Q: What does r2SCAN+rVV10 give for monoclinic (P21/c) HfO2 with Mo on 6.25% of the cation sites and compensating vacancies on 3.12% of the cation sites (stress-free, one quasi-random Hf29Mo2O64 cell)?
A: The mean q_B(Mo) is 2.83 e, the mean q_B(Hf) is 2.72 e and the mean q_B(O) is -1.32 e.